OH-terminated monoclinic HfO₂(1̄11) (2.3 terminal and 2.3 bridging OH nm⁻²), reaction O-[C3H9Si]* + MoO2Cl2 → O-MoOCl2(O[C3H9Si])* at a full inhibitor layer of (dimethylamino)trimethylsilane (bound by SiMe3(NMe2) + H* → SiC3H9* + C2H7N; 3.1 per nm²), less one molecule per cell,, 1.31 nm² surface unit cell by r2SCAN+rVV10 (remark: not checked against measurements; the reference layer relaxed to a lower form) → reaction energy (from the separated reactants to the adsorbed products) -2.11 eV
clean (0001) surface of ruthenium, reaction TiBr4 → TiBr3* + Br* at a full inhibitor layer of (dimethylamino)trimethylsilane (bound by SiMe3(NMe2) → SiC5H14N* + ½ H2; 1.9 per nm²), 1.57 nm² surface unit cell by optB88-vdW//r2SCAN+rVV10 (remark: not checked against measurements; the inhibitors move aside, over an unknown barrier) → reaction energy (from the separated reactants to the adsorbed products) -2.43 eV